Computed values

Crystal; Symmetry; Functional; Remark; Formation energy referenced to the Pmmn phases of NaCN and KCN [meV atom⁻¹]
KNaC2N2; C2/c; PBEsol; doubtful: the cell and its end members may not have kept one structure; -3.593